Calculations on the ligand transfer O* + SOCl2 → O-SOCl* + Cl*, which hands Cl to a top Ti atom (originally bonded to 5 O) on bare rutile TiO2(110) (1.15 nm² cell) with RPBE//r2SCAN+rVV10 (remark: not checked against measurements; sensitive to the slab's thickness) yield a barrier height measured from the adsorbed state of 0.46 eV, a transition state energy with respect to the separated reactants of 0.75 eV, an activation energy of the reverse reaction of 1.16 eV and an effective activation energy E_a,eff (largest uphill climb from any state to a later one) of 0.75 eV.
With r2SCAN+rVV10, we obtain for the reaction SiHCl3(g) → SiHCl2* + Cl* (dissociative adsorption; SiHCl2 goes to the Ge atom and Cl to the Si atom) at two neighbouring rebonded atoms at a step's foot (bare Si and bare Ge) on otherwise H-covered Si(001)-2×1 with rebonded SB steps (4.73 nm² cell) (remark: this method missed its lab check on barriers) a ΔE‡ (from the adsorbed state) of 0.22 eV, an E_TS relative to separated reactants of -0.17 eV, an activation energy of the reverse reaction of 2.12 eV and a maximum uphill energy along the reaction pathway, from any state to any later one of 0.22 eV.